## Rb2AlH5 in P4/mmm
DFT-r2SCAN results
mean Bader charge (Rb): 0.81 e
mean Bader charge (Al): 2.32 e
mean Bader charge (H): -0.79 e

## Ba2Sn4Bi5 in C2/m
r2SCAN+rVV10 results
mean Bader charge (Ba): 1.28 e
mean Bader charge (Sn): -0.24 e
mean Bader charge (Bi): -0.32 e

## Sc6Ni5Pd in Cmmm
DFT-r2SCAN results
mean Bader charge (Sc): 1.50 e
mean Bader charge (Ni): -1.47 e
mean Bader charge (Pd): -1.68 e

## Al₂ZnZr in No. 123
DFT-r2SCAN results
mean Bader charge (Zr): 0.97 e
mean Bader charge (Zn): -0.74 e
mean Bader charge (Al): -0.11 e

## Bi₄Pd₂Ni in No. 12
DFT-r2SCAN results
mean Bader charge (Ni): -0.15 e
mean Bader charge (Pd): -0.50 e
mean Bader charge (Bi): 0.29 e

## Ni₂ScLaSi₂ in No. 164
DFT-r2SCAN results
mean Bader charge (La): 1.53 e
mean Bader charge (Sc): 1.55 e
mean Bader charge (Ni): -0.75 e
mean Bader charge (Si): -0.79 e

## La3FeAl3Ge2 in P-62m
DFT-r2SCAN results
mean Bader charge (La): 1.34 e
mean Bader charge (Fe): -1.22 e
mean Bader charge (Al): 0.20 e
mean Bader charge (Ge): -1.70 e

## Mn₃Ni₃S₈ in No. 166
DFT-r2SCAN results
mean Bader charge (Ni): 0.66 e
mean Bader charge (Mn): 1.31 e
mean Bader charge (S): -0.74 e